W3Ge2Si4 (space group Fmm2, orthorhombic) by PET-OMat-S (machine-learned potential) => shear modulus (VRH average) 144.2 GPa, modulus of elasticity (Hill average) 348.1 GPa, Poisson's ratio from the Hill-averaged bulk and shear moduli 0.207, speed of sound (longitudinal, polycrystalline) 6.099 km s⁻¹, polycrystalline transverse sound velocity 3.708 km s⁻¹, Debye characteristic temperature from elastic data 503.2 K
RuGe (space group Pm-3m, cubic) by PBE => a 3.035 Å
antifluorite Li2S (space group Fm-3m), Cd substituting for Li, 1 in 32 by LDA => total magnetic moment per cell 0.994 μ_B, maximum local spin moment 0.282 μ_B
Bi3Sb3Se4S2 (space group P3m1, trigonal) by LDA => electronic density of states near the Fermi level (within about 0.4 eV) 0.166 states/eV per atom
wurtzite cadmium(II) selenide (space group P63mc, hexagonal), (11-20) surface, film 6.4 angstroms in thickness by PBE0@PBE => calculated direct band gap 3.288 eV; vs measured: bulk CdSe (hexagonal, P63mc): band gap = 1.7 eV
ordered In0.5Ga0.5Sb (space group P3m1, trigonal), (11-20) surface, film 8.9 angstroms in thickness by PBE+D3 (remark: doubtful: it includes the strain energy of another functional's geometry) => surface formation energy 0.46 J/m²
Ta2Mo2S7Te (space group Cm, monoclinic), As on the S site (As_S) (site 1 of 7), As doping level: 14.3% by PBE+D3(BJ) => a 25.78 Å, cell parameter along the b axis 3.155 Å, unit-cell edge length c 5.675 Å, ⟨dNN⟩ (dopant site, 3-fold coordination) 2.671 Å, ΔV_atom/V_atom -0.021 %
HfZrTiN3 (space group Imm2, orthorhombic) by r2SCAN => electronic density of states near the Fermi level (within about 0.2 eV) 0.387 states/eV per atom